First-principles data

monoclinic Cu₂GeHgSTe₃ (space group Cm) was studied in r²SCAN+rVV10, where its calculated Eg equals 0.00 eV. tetragonal Br₇Cs₃Mn₂ (space group I4/mmm) was studied in HSE06, where its calculated Eg equals 4.44 eV.